Simulation summary

According to r2SCAN+D3(BJ), HfTe3 in P21/m has a DOS near EF (about ±0.4 eV) of 0.298 states/eV per atom.

At the HSE06+D3 level, trigonal Li2PdBr6 in P-31m, No. 162 shows a volume per atom of 26.2 Å³ per atom.